First-principles data

crystal	system	functional	mean number of bonds to the surface [per molecule]	mean bond length from the molecule's O to the surface's Ru [Å]
clean ruthenium (0001) surface	ordered monolayer of the phosphonic acid C7H9O3P (R-PO(OH)2 → RPO3H* + ½ H2, R = benzyl), 3.97 molecules per nm², 2 per cell	rev-vdW-DF2	3	2.24